Calculated properties

Ag2CuAl2 (Imm2), (010) surface, 7.5 Å film
functional: GGA-PBEsol
work function: 4.3 eV